Computed values

[r²SCAN] MoAl in P4/nmm: average interband dielectric loss factor ε″ over the 800–2500 nm band = 9.9
[r²SCAN] LaNiRh in Imma (remark: metallic, and in good metals electrons carry most of the heat): carrier thermal conductivity at 300 K according to the Wiedemann–Franz law = 20 W/m-K, ratio of bulk modulus to shear modulus = 3.96, longitudinal sound velocity v_L = 4.24 km s⁻¹, shear-wave speed c_s = 1.84 km s⁻¹, mean acoustic wave velocity = 2.08 km s⁻¹, Debye characteristic temperature = 239 K, minimum lattice thermal conductivity κ_min = 0.66 W/m-K